DFT results

- HfZr3Ti3In (P3m1): DFT-r2SCAN electronic density of states near the Fermi level (within about 0.4 eV) 1.019 states/eV per atom
- Hg$_5$Mg$_5$SrBa (Pmmm): BEEF-vdW electronic density of states near the Fermi level (within about 0.4 eV) 0.519 states/eV per atom
- monoclinic Ti2Nb4Mo8AlAg (C2/m), +1.6% [100] uniaxial strain, lateral dimensions fixed: DFT-HSE06 electronic density of states near the Fermi level (within about 0.4 eV) 0.753 states/eV per atom, energy relative to the unstrained structure 4.119 meV/atom, applied uniaxial stress (σ > 0 for tension) 4.923 GPa
- WNb$_2$TaSe$_8$ (Pmm2): rev-vdW-DF2 electronic density of states near the Fermi level (within about 0.4 eV) 0.604 states/eV per atom
- La2Cr3Si (P63/mmc), on the lattice of U2Cr3Si: DFT-PBEsol electronic density of states near the Fermi level (within about 0.4 eV) 1.142 states/eV per atom
- MgSiB$_4$ (Cmmm): optB88-vdW electronic density of states near the Fermi level (within about 0.4 eV) 0.151 states/eV per atom
- PtCu15 (P-6m2): DFT-r2SCAN electronic density of states near the Fermi level (within about 0.4 eV) 0.341 states/eV per atom
- NiAlMo$_8$Ti$_2$ (P$\bar{1}$), external pressure of 3 GPa: DFT-PBEsol electronic density of states near the Fermi level (within about 0.4 eV) 0.958 states/eV per atom
- V$_3$TaB$_4$ (Cm), Imm2-type ordering: DFT-r2SCAN electronic density of states near the Fermi level (within about 0.4 eV) 0.290 states/eV per atom, relative energy E$_{rel}$ (reference: Cm ordering) -3.658 meV/atom
- Ni$_9$GeSb$_2$ (P4/mmm), -2% strain applied along the [001] axis: DFT-HSE06 electronic density of states near the Fermi level (within about 0.4 eV) 0.421 states/eV per atom, energy relative to the unstrained structure 2.587 meV/atom, applied uniaxial stress (σ > 0 for tension) -3.241 GPa
- Sn$_2$AuNi$_9$ (P4/mmm): DFT-PBEsol electronic density of states near the Fermi level (within about 0.4 eV) 1.192 states/eV per atom, electron spin polarization in an energy window around E$_F$ -25.32 %, polycrystalline shear modulus in the Voigt-Reuss-Hill approximation 75.13 GPa, Hill-averaged Young's modulus 199.8 GPa, single-crystal elastic constant C11 258.0 GPa, single-crystal elastic constant C12 165.8 GPa
- ZnCuS$_2$O$_8$ (C2/m), +1.5% equibiaxial strain in (001): DFT-PBEsol electronic density of states near the Fermi level (within about 0.4 eV) 0.192 states/eV per atom, electron spin polarization in an energy window around E$_F$ -68.34 %, largest local magnetic moment (spin contribution) 0.637 μ_B, energy relative to the unstrained structure 2.485 meV/atom, average of the two in-plane principal stresses (tension taken as positive) 2.361 GPa
- L12 Pd$_3$Fe (Pm$\bar{3}$m), spins antiparallel between neighbouring (111) planes: DFT-r2SCAN electronic density of states near the Fermi level (within about 0.4 eV) 0.899 states/eV per atom, largest local magnetic moment (spin contribution) 3.575 μ_B, total energy with respect to the ferromagnetically initialised solution 176.9 meV per Fe atom [experimental value: Pd3Fe (Pm-3m): ordered moment = 2.86 μB (for Fe, ordered alloy, neutron diffraction)]
- Sn$_3$S$_2$Se$_2$Te$_2$ (P$\bar{3}$m1), P3m1 chemical order, 17% hetero-pairs: r2SCAN+D3(BJ) electronic density of states near the Fermi level (within about 0.4 eV) 0.229 states/eV per atom, E − E(P3m1 order, 33% unlike pairs) -0.124 meV/atom
- Zn$_3$Ti$_9$CN$_2$ (P$\bar{3}$m1): optPBE-vdW electronic density of states near the Fermi level (within about 0.4 eV) 0.681 states/eV per atom
- C$_{10}$H$_8$Br$_2$F$_2$Sb$_2$Pd (P$\bar{1}$): r2SCAN+rVV10 electronic density of states near the Fermi level (within about 0.4 eV) 0.153 states/eV per atom
- Re$_2$Ta$_2$S$_5$Te$_3$ (P3m1): HSE06+D3(BJ) electronic density of states near the Fermi level (within about 0.4 eV) 0.550 states/eV per atom
- Ir$_{21}$B$_6$Sn$_2$ (Fm$\bar{3}$m), external pressure of 20 GPa: SCAN+rVV10 electronic density of states near the Fermi level (within about 0.4 eV) 0.550 states/eV per atom
- InAl$_5$Ag$_{12}$ (P$\bar{6}$2m): DFT-HSE06 electronic density of states near the Fermi level (within about 0.4 eV) 0.244 states/eV per atom
- PtSn$_2$VSe$_8$ (P3m1), +1.6% strain applied along the [0001] axis: rVV10 electronic density of states near the Fermi level (within about 0.4 eV) 0.376 states/eV per atom, electron spin polarization in an energy window around E$_F$ 57.32 %, largest local magnetic moment (spin contribution) 1.515 μ_B
- Ni$_3$PtS$_6$ (R$\bar{3}$), R$\bar{3}$ chemical order, 12% hetero-pairs: r2SCAN+rVV10 electronic density of states near the Fermi level (within about 0.4 eV) 0.552 states/eV per atom, relative energy E$_{rel}$ (reference: R3 ordering) 10.12 meV/atom
- PdMn (P4/mmm), +1.5% strain applied along the [001] axis: optB86b-vdW electronic density of states near the Fermi level (within about 0.4 eV) 0.559 states/eV per atom, largest local magnetic moment (spin contribution) 3.643 μ_B, energy relative to the unstrained structure 1.053 meV/atom, applied uniaxial stress (σ > 0 for tension) 1.705 GPa [experimental value: unstrained PdMn (CuAuI type, P4/mmm): ordered moment = 4.4 μB (for Mn, 298 K, neutron diffraction)]
- Mo$_2$As$_2$P (Imm2), Imm2 chemical order, 30% hetero-pairs: revTPSS electronic density of states near the Fermi level (within about 0.4 eV) 0.262 states/eV per atom
- L12 LaPd3 (Pm-3m): HSE12s electronic density of states near the Fermi level (within about 0.4 eV) 0.204 states/eV per atom